Simulation summary

Crystal  Symmetry  Case  Method  Remark  Result
monoclinic HfO<sub>2</sub>  -  In-for-Hf substitution next to interstitial H, charge 0, C1 symmetry, local vibrational mode: the highest of 2, mainly a stretch of O-H  r²SCAN  the neighbours' giving way would lower it by roughly 1%  anharmonic fundamental wavenumber without mode coupling 3393 cm^-1; anharmonic first-overtone frequency 6599 cm^-1; anharmonic fundamental frequency with H replaced by D 2504 cm^-1; ν(H)/ν(D) (anharmonic) 1.355; relative frequency shift due to anharmonicity Δν<sub>anh</sub>/ν<sub>harm</sub> -5.0 %
ordered Hf<sub>0.5</sub>Zr<sub>0.5</sub>O<sub>2</sub>  No. 7  vacancy on the Zr sublattice next to interstitial H, polar orthorhombic phase, Hf and Zr in alternate (001) planes, charge -3, C1 symmetry, local vibrational mode: the highest of 2, mainly a stretch of O-H  r²SCAN  -  anharmonic fundamental wavenumber without mode coupling 3552 cm^-1; anharmonic first-overtone frequency 6938 cm^-1; anharmonic fundamental frequency with H replaced by D 2618 cm^-1; ν(H)/ν(D) (anharmonic) 1.357; relative frequency shift due to anharmonicity Δν<sub>anh</sub>/ν<sub>harm</sub> -4.3 %
monoclinic ZrO<sub>2</sub>  No. 14  C-for-O substitution next to interstitial H, charge -1, at a 4-fold site of O, C1 symmetry, local vibrational mode: the highest of 2, mainly a stretch of C-H  r²SCAN  the structure may be metastable in r2SCAN  anharmonic fundamental wavenumber without mode coupling 2846 cm^-1; anharmonic first-overtone frequency 5557 cm^-1; anharmonic fundamental frequency with H replaced by D 2116 cm^-1; ν(H)/ν(D) (anharmonic) 1.345; relative frequency shift due to anharmonicity Δν<sub>anh</sub>/ν<sub>harm</sub> -4.5 %
beta-Si<sub>3</sub>N<sub>4</sub>  -  interstitial H next to interstitial H, charge 0, C3h symmetry, local vibrational mode: the only one, mainly a stretch of H-H  r²SCAN  -  anharmonic fundamental wavenumber without mode coupling 4243 cm^-1; anharmonic first-overtone frequency 8261 cm^-1; anharmonically corrected fundamental band position after exchange of both H for D 3048 cm^-1; ν(H)/ν(D) (anharmonic) 1.392; relative frequency shift due to anharmonicity Δν<sub>anh</sub>/ν<sub>harm</sub> -5.0 %
diamond cubic Si  -  interstitial H next to interstitial N, charge 0, C1 symmetry, local vibrational mode: the highest of 4, mainly a stretch of N-H  r²SCAN  the structure may be metastable in r2SCAN  anharmonic fundamental wavenumber without mode coupling 3188 cm^-1; anharmonic first-overtone frequency 6166 cm^-1; anharmonic fundamental frequency with H replaced by D 2368 cm^-1; ν(H)/ν(D) (anharmonic) 1.347; relative frequency shift due to anharmonicity Δν<sub>anh</sub>/ν<sub>harm</sub> -5.7 %
rutile SnO<sub>2</sub>  -  In-for-Sn substitution next to interstitial H, charge 0, C1 symmetry, local vibrational mode: the highest of 3, mainly a stretch of O-H  r²SCAN  the neighbours' giving way would lower it by roughly 2%  anharmonic fundamental wavenumber without mode coupling 3202 cm^-1; anharmonic first-overtone frequency 6158 cm^-1; anharmonic fundamental frequency with H replaced by D 2377 cm^-1; ν(H)/ν(D) (anharmonic) 1.347; relative frequency shift due to anharmonicity Δν<sub>anh</sub>/ν<sub>harm</sub> -6.5 %
zinc-blende InP  -  interstitial H, charge +1, C3v symmetry, local vibrational mode: the highest of 4 found about its light atoms, mainly a stretch of P-H  r²SCAN  further local modes may be missing; the neighbours' giving way would lower it by roughly 1%  anharmonic fundamental wavenumber without mode coupling 2296 cm^-1; anharmonic first-overtone frequency 4545 cm^-1; anharmonic fundamental frequency with H replaced by D 1657 cm^-1; ν(H)/ν(D) (anharmonic) 1.386; relative frequency shift due to anharmonicity Δν<sub>anh</sub>/ν<sub>harm</sub> -2.6 %
beta-Ga<sub>2</sub>O<sub>3</sub>  -  Al-for-Ga substitution next to interstitial H, charge +1, at a 6-fold site of Ga, Cs symmetry, local vibrational mode: the highest of 2, mainly a stretch of O-H  r²SCAN  -  anharmonic fundamental wavenumber without mode coupling 3429 cm^-1; anharmonic first-overtone frequency 6671 cm^-1; anharmonic fundamental frequency with H replaced by D 2529 cm^-1; ν(H)/ν(D) (anharmonic) 1.356; relative frequency shift due to anharmonicity Δν<sub>anh</sub>/ν<sub>harm</sub> -5.0 %
diamond-cubic Ge  Fd-3m  interstitial H next to interstitial H, at the measured lattice, charge 0, Cs symmetry, local vibrational mode: the highest of 4, mainly a stretch of H-H  r²SCAN  the cell may be too small  anharmonic fundamental wavenumber without mode coupling 3729 cm^-1; anharmonic first-overtone frequency 7120 cm^-1; anharmonically corrected fundamental band position after exchange of both H for D 2706 cm^-1; ν(H)/ν(D) (anharmonic) 1.378; relative frequency shift due to anharmonicity Δν<sub>anh</sub>/ν<sub>harm</sub> -7.9 %
alpha-GaN  -  Al-for-Ga substitution next to interstitial H, charge +1, Cs symmetry, local vibrational mode: the highest of 6, mainly a stretch of N-H  r²SCAN  -  anharmonic fundamental wavenumber without mode coupling 3432 cm^-1; anharmonic first-overtone frequency 6756 cm^-1; anharmonic fundamental frequency with H replaced by D 2519 cm^-1; ν(H)/ν(D) (anharmonic) 1.362; relative frequency shift due to anharmonicity Δν<sub>anh</sub>/ν<sub>harm</sub> -3.3 %
alpha-quartz SiO2  P3221  vacancy of Si next to interstitial H, charge +1, C1 symmetry, local vibrational mode: the highest of 3 found about its light atoms, mainly a stretch of O-H  r²SCAN  further local modes may be missing; may depend on the cell's size and k-points  anharmonic fundamental wavenumber without mode coupling 3649 cm^-1; anharmonic first-overtone frequency 7137 cm^-1; anharmonic fundamental frequency with H replaced by D 2689 cm^-1; ν(H)/ν(D) (anharmonic) 1.357; relative frequency shift due to anharmonicity Δν<sub>anh</sub>/ν<sub>harm</sub> -4.1 %